First-principles data

MoPd2 in Cmcm, (100) surface, 8.2 Å film | r2SCAN meta-GGA | work function φ: 4.98 eV
θ-MnN in I4/mmm, Mg substituting for Mn, 1 in 16 | r2SCAN-L | average DOS within approximately ±0.4 eV of the Fermi level: 0.356 states/eV per atom | spin polarization near the Fermi level: 2.71 % | total spin moment per cell: 4.266 μB | maximum atom-resolved spin moment: 3.389 μB
BaPd6Si4 in P-6m2, hexagonal, neutral native silicon interstitial, 33-atom cell | HSE06 hybrid DFT | average DOS within approximately ±0.4 eV of the Fermi level: 0.315 states/eV per atom
Mg3Y3AuAgCu in P3, trigonal, neutral boron at an interstitial site, 27-atom cell | DFT-LDA | average DOS within approximately ±0.4 eV of the Fermi level: 0.758 states/eV per atom
Ra2ScSbO6 in Fm-3m, Ti substituting for Sc, 1 in 4 | HSE06 hybrid DFT | computed largest eigenvalue gap in the neighborhood of the Fermi level: 3.892 eV | computed E_gap (HOMO-LUMO): 0.000 eV
TiPt3S3Te3Se2 in Cm | r2SCAN+D3(BJ) | computed bandgap energy: 0.00 eV
Hf4Pd2AgAu5 in I4mm, tetragonal | MACE-MPA-0 (machine-learned potential) | Hill shear modulus: 42.36 GPa | Hill-averaged Young's modulus: 117.0 GPa | maximum zone-centre vibrational frequency of the computational cell: 170.8 1/cm | alloy formation enthalpy from the P4mm parent compounds Hf2PdAu3 and Hf2PdAg3: -6.566 meV per atom | Poisson's ratio (Voigt–Reuss–Hill average): 0.381 | longitudinal acoustic velocity (polycrystalline average): 3.791 km s⁻¹
ordered PtS0.5Te1.5, neutral sulfur-site vacancy in a sheet, 36-atom cell | HSE06 hybrid DFT (remark: doubtful) | computed largest eigenvalue gap in the neighborhood of the Fermi level: 0.271 eV | computed E_gap (HOMO-LUMO): 0.271 eV